First-principles data

Calculations on Hf2Zr3NbN6 (space group P3m1) (+2.4% shear strain between [1-100] and [0001]) with PBEsol yield an average distance from each atom to its closest neighbor of 2.221 Å, a shortest center-to-vertex distance in the Hf coordination polyhedron of 2.204 Å and a maximum distance from Hf to its first-shell neighbors of 2.323 Å.
Calculations on Sr2TaSnO6 (space group P4/mmm) with MACE-MPA-0 (machine-learned potential) yield a volume of 14.1 Å3/atom.
Calculations on In2SiGeO7 (space group Cm) (+1.6% uniaxial strain along [001]) with PBEsol yield a maximum distance from O to its first-shell neighbors of 1.764 Å and a mean strain normal to the load axis of -0.544 %.
Calculations on lithium tantalate (space group Cmcm) with HSE06@PBE yield a calculated minimum direct band gap of 5.666 eV. In the lab, LiTaO3 (R3c) shows a smallest direct gap of 4.9 eV (298 K).